AlMn (P4/nmm); DFT-r2SCAN; avg. Bader vol. (Mn) 15.2 Å^3; avg. Bader vol. (Al) 13.2 Å^3
Ca3InPt2 (Immm); DFT-r2SCAN; avg. Bader vol. (Ca) 14.4 Å^3; avg. Bader vol. (Pt) 37.8 Å^3; avg. Bader vol. (In) 27.6 Å^3
PdSe4Th2 (Fdd2); r2SCAN+rVV10; avg. Bader vol. (Pd) 21.2 Å^3; avg. Bader vol. (Th) 21.1 Å^3; avg. Bader vol. (Se) 28.6 Å^3
Ge2Ir3SiTi3 (P-62m); DFT-r2SCAN; avg. Bader vol. (Ti) 10.1 Å^3; avg. Bader vol. (Ir) 20.3 Å^3; avg. Bader vol. (Ge) 16.3 Å^3; avg. Bader vol. (Si) 10.1 Å^3
Ba2Pt4SnZn3 (P-4m2); DFT-r2SCAN; avg. Bader vol. (Ba) 24.2 Å^3; avg. Bader vol. (Pt) 25.8 Å^3; avg. Bader vol. (Zn) 14.4 Å^3; avg. Bader vol. (Sn) 20.3 Å^3
AgGe2Se4Sn (Fmm2); DFT-r2SCAN; avg. Bader vol. (Ag) 19.5 Å^3; avg. Bader vol. (Sn) 20.4 Å^3; avg. Bader vol. (Ge) 18.8 Å^3; avg. Bader vol. (Se) 26.9 Å^3
CH6CaN2O10Re2 (P-1); r2SCAN+rVV10; avg. Bader vol. (Ca) 11.6 Å^3; avg. Bader vol. (Re) 11.5 Å^3; avg. Bader vol. (C) 3.6 Å^3; avg. Bader vol. (O) 16.8 Å^3; avg. Bader vol. (N) 15.8 Å^3; avg. Bader vol. (H) 2.7 Å^3
C7H6N4S (P-1); r2SCAN+rVV10; avg. Bader vol. (C) 9.1 Å^3; avg. Bader vol. (H) 6.6 Å^3; avg. Bader vol. (N) 15.8 Å^3; avg. Bader vol. (S) 21.5 Å^3
Mg3RhPd2Ga3 (P-62m); DFT-r2SCAN; avg. Bader vol. (Mg) 5.8 Å^3; avg. Bader vol. (Rh) 22.1 Å^3; avg. Bader vol. (Pd) 25.7 Å^3; avg. Bader vol. (Ga) 17.8 Å^3
CrO7P2Zn (P2_1/c); r2SCAN+U; avg. Bader vol. (Zn) 10.1 Å^3; avg. Bader vol. (Cr) 11.0 Å^3; avg. Bader vol. (P) 2.7 Å^3; avg. Bader vol. (O) 14.3 Å^3
CrLi4O4 (Cmcm); r2SCAN+U; avg. Bader vol. (Li) 3.0 Å^3; avg. Bader vol. (Cr) 8.3 Å^3; avg. Bader vol. (O) 16.5 Å^3
NiPt4Sn3Sr2 (P-4m2); DFT-r2SCAN; avg. Bader vol. (Sr) 18.7 Å^3; avg. Bader vol. (Ni) 15.3 Å^3; avg. Bader vol. (Pt) 26.5 Å^3; avg. Bader vol. (Sn) 20.4 Å^3
ordered SrIn0.2Ga0.8 (P4/mmm); DFT-r2SCAN; avg. Bader vol. (Sr) 21.3 Å^3; avg. Bader vol. (In) 43.2 Å^3; avg. Bader vol. (Ga) 38.3 Å^3
Bi5In7Sn (Cm); r2SCAN+rVV10; avg. Bader vol. (In) 26.7 Å^3; avg. Bader vol. (Sn) 30.4 Å^3; avg. Bader vol. (Bi) 33.6 Å^3
LaO12Pd7 (Im-3); DFT-r2SCAN; avg. Bader vol. (La) 15.8 Å^3; avg. Bader vol. (Pd) 12.6 Å^3; avg. Bader vol. (O) 10.0 Å^3
U4RhGa12 (Im-3m); DFT-r2SCAN; avg. Bader vol. (U) 21.4 Å^3; avg. Bader vol. (Rh) 19.8 Å^3; avg. Bader vol. (Ga) 17.6 Å^3